the Al0.625Ga0.375As0.5P0.375Sb0.125/ZnS0.3125Se0.5625Te0.125 heterojunction, coherently strained to (110)-oriented GaAs was studied in HSE06 with spin–orbit coupling, where its valence band offset of Al0.625Ga0.375As0.5P0.375Sb0.125 with respect to ZnS0.3125Se0.5625Te0.125 equals 0.559 eV, its calculated Eg(Al0.625Ga0.375As0.5P0.375Sb0.125) equals 1.767 eV and its calculated Eg(ZnS0.3125Se0.5625Te0.125) equals 2.113 eV.